DFT results

time-dependent r2SCAN run on tetragonal Be₂Al₃BS₈ [P-4, tetragonal] finished: energy of the dominant peak in the electron energy-loss spectrum from time-dependent DFT = 20.1 eV
time-dependent r2SCAN run on orthorhombic LiMnIr₆ [Pmmm, orthorhombic] finished: energy of the dominant peak in the electron energy-loss spectrum from time-dependent DFT = 31.0 eV